Calculated properties

ordered Mg0.4Zn0.6O (No. 44), Ni_Zn center (site 2 of 2), substituted fraction x = 1/9 / PBEsol / lattice parameter a 3.221 Å / unit-cell parameter b 16.07 Å / c 4.568 Å / ⟨d_NN⟩ (dopant site, 4-fold coordination) 1.966 Å / atomic volume change ΔΩ/Ω_0 -0.296 %
MgPb (Pmma), (100) surface, 13.3 Å film / PET-MAD-S 1.6 (machine-learned potential) (remark: doubtful) / surface formation energy 0.33 J/m2
(100) CsKH2F4 surface (No. 97), 8.9 Å slab / HSE06@PBE (remark: doubtful: the cells may differ in a second way, such as a distortion that only some of them made, so their differences needn't come from the stated change) / electron affinity χ 0.92 eV
Al4P3Sb (R3m), Fe substituting for Al (site 4 of 4), 1 in 16 / PBEsol / lattice parameter a 3.946 Å / c 39.43 Å / ⟨d_NN⟩ (dopant site, 4-fold coordination) 2.323 Å / atomic volume change ΔΩ/Ω_0 -1.040 %
ordered W0.75Mo0.25Se2 (No. 25), As_Se center (site 1 of 4), substituted fraction x = 1/16 / PBE+D3(BJ) / lattice parameter a 3.289 Å / unit-cell parameter b 12.59 Å / c 5.698 Å / ⟨d_NN⟩ (dopant site, 3-fold coordination) 2.529 Å / atomic volume change ΔΩ/Ω_0 -0.845 %
cobalt phosphide (CoP) (No. 62), (100) surface, 10.0 Å slab / PBEsol / average nearest-neighbor distance ⟨d_NN⟩ 2.173 Å / film thickness measured between the outermost atomic centers 9.257 Å / shortest interatomic contact 2.135 Å
NbWSe4 (Pmmn) / r2SCAN+rVV10 (remark: doubtful: it includes the strain energy of another functional's geometry) / heat of formation -0.76 eV per atom
cobalt selenide (CoSe) (No. 194) / PBE (remark: doubtful: it includes the strain energy of another functional's geometry) / heat of formation -0.12 eV per atom; vs lab value: formation enthalpy -14.6 kcal/mol (298 K)